First-principles data

otherwise clean Si(001)-(2×1) with one subsurface Ga atom directly below the reaction site, reaction H* + H* → H2(g) (recombinative desorption) at the two atoms of one dimer (Si-H and Si-H), in-plane supercell area 2.36 nm² by transition-state theory on rev-vdW-DF2//r2SCAN+rVV10 (remark: r2SCAN+rVV10 missed its lab check on barriers) → log10 of the rate coefficient for crossing the barrier, in s⁻¹, at 400 °C -3.7, log10 of the rate coefficient for crossing the barrier, in s⁻¹, at 600 °C 0.3, log10 of the rate coefficient for crossing the barrier, in s⁻¹, at 800 °C 2.7, log10 of the rate coefficient for crossing the barrier, in s⁻¹, at 1000 °C 4.4
InGaZnO$_4$ quenched into the amorphous state at 270 K ps⁻¹, O atom (bonded to 3 In and 1 Zn; to 2 In and 2 Zn without the defect; 2.83 Å from the defect) at an O vacancy holding one H (charge -1; as H on metal; the missing O was bonded to 2 In and 1 Zn; nearest metals In at 1.9 Å, In at 2.0 Å, In at 2.6 Å, Ga at 3.2 Å and Ga at 3.3 Å) by r2SCAN meta-GGA (remark: such values missed their lab check; a learned potential made the glass; metals trap two of the electrons, and in HSE06 such forms are almost never as stable as charge +1; includes a lasting rearrangement of the glass) → C_Q(¹⁷O) 3.84 MHz, quadrupolar asymmetry parameter η$_Q$ 0.44
α-Al$_2$O$_3$ (R$\bar{3}$c), Os$_{Al}$, charge -1, atom: O with 3 Al at 1.79 to 1.93 Å and 1 Os at 2.09 Å, 2.1 Å from the defect by PBEsol ΔSCF on r2SCAN geometries (remark: such values missed their lab check) → O 1s core-electron binding energy shift (ΔCEBE) relative to the pristine lattice -0.79 eV
gas-phase dissociative electron attachment e⁻ + Si(CH2Ph)(OMe)3 → Si(CH2Ph)(OMe)2⁻ + OCH3 by r2SCAN-D4//ωB97X-D3(BJ) (remark: not checked against measurements) → 0 K thermochemical limit for the reaction 3.58 eV
clean Mo(110) surface, reaction InMe3 → InMe2* + Me* (InMe3 = trimethylindium) at a full inhibitor layer of butanethiol (bound by BuSH → C4H9S* + ½ H2; 5.9 per nm²), 1.54 nm² surface unit cell, gas-phase pressure of 10 Pa by transition-state theory on r2SCAN+rVV10 (remark: not checked against measurements; a higher saddle may lie on the way; from a constrained structure, not a true saddle; the inhibitors move aside, over an unknown barrier; with estimated vibrations) → Arrhenius parameter E$_a$ for the rate constant from the adsorbed state at 250 °C 1.93 eV, log10 A (s⁻¹), reaction from the adsorbed state, 250 °C 10.8, log k (base 10, k in s⁻¹) for the surface reaction from the adsorbed state at 250 °C -7.8, log10 of the rate constant of the reverse reaction in s⁻¹ at 250 °C 8.4, log10 of the one-way (forward) rate per site in s⁻¹ at 250 °C, with no reverse reaction -16.6
ZrO$_2$:Ca (Pca2₁, 3.12% cation-site substitution, 1.56% of O sites vacant for charge balance), ε$_{xx}$ = ε$_{yy}$ = -1% referred to the polar phase's (111) plane, this phase's own lowest-energy orientation, one SQS realization, Zr$_{31}$CaO$_{63}$ by HSE06 on r2SCAN+rVV10 geometries (remark: not checked against measurements) → ΔE vs. polar Pca21 film 0.0 meV per formula unit
ferroelectric LiTaO$_3$, F$_{i}$ by HSE06 hybrid DFT (remark: this charge state isn't settled) → r$_{min}$(F–Li), charge state q = +5 1.98 Å
a shorted capacitor of tetragonal (P4mm) PbTiO3 (001) between SrO-ended SrRuO3(001) electrodes, 17 cation planes thick, ending in TiO2, cubic perovskite SrRuO3 strained to fit the film, abrupt single-domain model, with Zr in place of all the outermost cations at its top interface, polarized away from the top interface by TASK on r2SCAN+rVV10 geometries (remark: the same calculation in HSE06 missed its lab check; sensitive to spin; carriers spilled into the film in r2SCAN+rVV10, so barriers and fields reflect a pinned band edge, not the interface) → electron Schottky barrier height with polarization pointing away from the interface 1.19 eV, Schottky barrier for electrons Φ$_{Bn}$ (P toward the contact) -0.37 eV, depth of the valence-band maximum below the electrode Fermi level (P away from the interface) 1.30 eV, hole SBH at the interface on the head side of the polarization vector 2.86 eV
amorphous SiC:H dielectric whose H atomic fraction is 42% (represented by Si$_{40}$C$_{44}$H$_{60}$), reaction Si-H + H2 → Si-H + H2 of one molecule with one Si-H bond, at one 1.5 Å bond picked for a low product, with the attacked Si bonded to 1 H and 3 C, and the leaving H to 1 Si, in the product by r2SCAN+rVV10 (remark: the glass is a bond-switching model) → net charge on the attacked Si by Bader partitioning 2.70 e, QTAIM charge of the molecule's attacking H atom -0.67 e
silicon vacancy on the Ca/Si-terminated (001) face of CaSi in the CrB structure, unreconstructed by PBEsol + transition-state theory with r2SCAN vibrations (remark: the same calculation in r2SCAN missed its lab check on pure metals' adatoms; may not be converged with the cell's size; this ideal face wouldn't be stable in equilibrium) → log10 D$_{defect}$ (cm²/s) at 300 °C, ⊥ [100] -13.7
Ge (Fd$\bar{3}$m), substitutional N on the Ge site at the (111) intrinsic stacking fault, charge state 0, with its electron or hole retained, as under heavy doping by r2SCAN (VASP) → net atomic charge of N from Bader analysis, site nearest the fault plane -1.2 e, minimum N–Ge separation for the site nearest the fault plane 2.131 Å, off-site shift Δr(N) at the site closest to the fault 0.02 Å, nitrogen Bader net charge away from the fault (bulk-like site) -1.2 e, shortest N–Ge bond length far from the fault 2.132 Å, distance of the N atom from its ideal site in the bulk-like region far from the fault 0.01 Å
β-SiC, V$_{Si}$, ground-state structure at each charge state q by HSE06 hybrid DFT (remark: the spin is unsure; not checked against measurements) → (0/1−) defect level above the top of the valence band 1.38 eV, pressure coefficient of the (0/-1) charge transition level with respect to the valence band edge -7 meV/GPa, pressure coefficient of the (0/-1) transition level relative to the conduction band, as depth below the CBM 5 meV/GPa
gas-phase dissociative electron attachment e⁻ + InCl2(NEt2) → InCl(NEt2)⁻ + Cl by B2GP-PLYP-D3(BJ)//ωB97X-D3(BJ) (remark: not checked against measurements) → 0 K thermochemical limit for the reaction 1.15 eV
interstitial H in amorphous In-Zn oxide (In:Zn = 1:1), 162-atom sample no. 2 by HSE06 (relaxed in HSE06) + transition-state theory with r2SCAN prefactors (remark: a learned potential made the glass; the activation energy is too high, to judge by measurements) → activation energy for defect diffusion (charge +1, 100–400 °C) 1.07 eV, log10 of the Arrhenius prefactor of the diffusivity in cm²/s for charge +1 between 100 and 400 °C -2.5
HfO2, recoiling O atom, monoclinic baddeleyite structure, axes a < b < c, β = 99°, bonded to 3 Hf, 192-atom cell at 0 K, kicked about 3° off the line of one of its bonds, towards that neighbour, 3° from pointing at a bonded neighbour, 68° from the c axis, on a line that passes 0.1 Å from the Hf atom 2.0 Å ahead by r2SCAN molecular dynamics → maximum PKA displacement at a recoil energy of 11.9 eV 0.82 Å, maximum PKA displacement at a recoil energy of 20.6 eV 1.16 Å, maximum PKA displacement at a recoil energy of 29.7 eV 1.65 Å
Si$_{28}$B$_6$P$_4$O$_{75}$ model of BPSG with three B and two P for every 14 Si, reaction B-O + NH3 → B-NH2 + H-O of one molecule with one B-O bond, at the bond with the lowest TS energy found by PBE0-D3(BJ) on r2SCAN+rVV10 geometries (remark: barely checked against measurements; the glass is a bond-switching model; probably about 0.2 eV too low, to judge by coupled cluster on molecules) → E$_a$ (from the molecule's lowest state next to the bond) 1.01 eV